| compound | system | method | remark | summed IR stretch intensity (before the step, E ⊥ surface) [km/mol] |
|---|---|---|---|---|
| Si(100)-(2×1)-H phase with all dimers doubly occupied as H–Si–Si–H | those unreacted Si-H bonds that were held in place (3 per cell) around the step Si-H* + MoCl5 → Si-MoCl4* + HCl, supercell cross-section 1.2 nm² | finite-field PBEsol | not checked against measurements; each bond is taken as a local mode | 41 |
| α-cristobalite SiO2(101) with 4.9 single silanols per nm² | those unreacted O-H bonds that were held in place (1 per cell) around the step O-MoOCl3* + H → O-MoOCl2* + HCl (earlier: MoOCl4 binds at O-H and loses Cl as HCl), 1.6 nm² cell | finite-field PBEsol | not checked against measurements; each bond is taken as a local mode | 8 |